- FO₄SeY (space group C2/m), electron transport: r²SCAN + SOC Seebeck coefficient (1e+18 cm⁻³ doping, 900 K) -719 uV/K, Seebeck coefficient (1e+19 cm⁻³ doping, 900 K) -521 uV/K, Seebeck coefficient (1e+20 cm⁻³ doping, 900 K) -327 uV/K, Seebeck coefficient (1e+21 cm⁻³ doping, 900 K) -149 uV/K
- monoclinic yttrium oxide hydroxide, holes: r²SCAN + SOC Seebeck coefficient (1e+18 cm⁻³ doping, 900 K) 755 uV/K, Seebeck coefficient (1e+19 cm⁻³ doping, 900 K) 557 uV/K, Seebeck coefficient (1e+20 cm⁻³ doping, 900 K) 361 uV/K, Seebeck coefficient (1e+21 cm⁻³ doping, 900 K) 182 uV/K